First-principles data

r2SCAN+rVV10 predicts that ScIn2I5 (Cm) has a magnitude of e²qQ/h at the In site of 79.8 MHz and a highest In NQR frequency of 12.4 MHz.